DFT results

Crystal, Case, Method, Remark, Result
a Ge dangling bond (backed by three O) with added NH2 near the interface of GeO2 on Ge(001), 3.6 Å into the amorphous GeO2 from interface 2, HSE06, "one site in one model; the site was built around H, so may be tight; a lower structure may be missing; not checked against measurements", binding energy (positive if bound) relative to a free NH2 radical (Fermi level at the VBM of Ge) 3.52 eV; binding energy (positive if bound) relative to a free NH2 radical (Fermi level at the CBM of Ge) 3.51 eV
"near-interface Ga dangling bond (N3 backbonds) + NH2, SiO2 on polar GaN", "at a depth of 0.6 Å in GaN, measured from interface 1 between its Ga face (0001) and SiO2", r2SCAN, "one site in one model; the site was built around H, so may be tight; a lower structure may be missing; the passivant also bonds to other atoms; its depth differs with its charge; not checked against measurements", binding energy (positive if bound) relative to a free NH2 radical (charge +1 before and after) 1.31 eV; binding energy (positive if bound) relative to a free NH2 radical (charge 0 before and after) 3.78 eV; binding energy (positive if bound) relative to a free NH2 radical (Fermi level at the VBM of GaN) 1.61 eV; binding energy (positive if bound) relative to a free NH2 radical (Fermi level at mid-gap of GaN) 2.73 eV; binding energy (positive if bound) relative to a free NH2 radical (Fermi level at the CBM of GaN) 3.78 eV